- copper iodide (Cu<sub>2</sub>I<sub>3</sub>) (space group Cc, #9): DFT (r2SCAN) average DOS within approximately ±0.2 eV of the Fermi level 0.858 states/eV per atom
- intermetallic Ni<sub>4</sub>Cu<sub>5</sub> (space group I4/mmm, #139): DFT-PBEsol average DOS within approximately ±0.2 eV of the Fermi level 1.109 states/eV per atom, degree of spin polarisation around E<sub>F</sub> -22.29 %, G<sub>Hill</sub> 74.69 GPa, Young's modulus (Voigt–Reuss–Hill average) 198.7 GPa, elastic constant C<sub>11</sub> 326.6 GPa, elastic constant C<sub>12</sub> 92.04 GPa
- MgLa2NbO6 (space group R-3), (11-20) surface, 8.6 Å film: hybrid DFT (HSE06) (remark: doubtful: it includes the strain energy of another functional's geometry) γ<sub>surf</sub> 0.86 J m-2
- ordered HfSnS<sub>3.5</sub>Se<sub>0.5</sub> (space group Pm, #6), tin-site bismuth (next to 4 S and 2 Se), 1 in 4: DFT (LDA) (remark: doubtful) total spin moment m<sub>s</sub> of the cell 0.012 μB, highest spin magnetic moment among all atomic sites 0.001 μB